Calculated properties

- Ge₂Mg₂PSb₃ (C2): PBEsol+D3(BJ) reciprocal of the direction-averaged inverse hole effective mass 0.112 mₑ
- RbKHgTe (F-43m): rMS-RPBEl reciprocal of the direction-averaged inverse hole effective mass 0.864 mₑ
- Ca₆S₈Ti (Fm3̄m): DFT-PBEsol reciprocal of the direction-averaged inverse hole effective mass 0.603 mₑ, G_Hill 36.47 GPa, Young's modulus (Voigt–Reuss–Hill average) 89.96 GPa, elastic stiffness c11 122.6 GPa, elastic stiffness c12 22.96 GPa
- CaAl2SnO6 (R3): DFT-PBEsol (remark: doubtful) reciprocal of the direction-averaged inverse hole effective mass 2.638 mₑ
- RbKTl2Cl4 (P2/m): mBEEF (remark: doubtful) reciprocal of the direction-averaged inverse hole effective mass 2.181 mₑ
- RbICl₂ (rubidium dichloroiodide) (P6₃/mmc): r²SCAN+SOC reciprocal of the direction-averaged inverse hole effective mass 2.163 mₑ
- H₂INaS (Pmma): DFT-r2SCAN reciprocal of the direction-averaged inverse hole effective mass 1.171 mₑ
- Ba3MgO4 (P63/mmc): AM05 reciprocal of the direction-averaged inverse hole effective mass 0.563 mₑ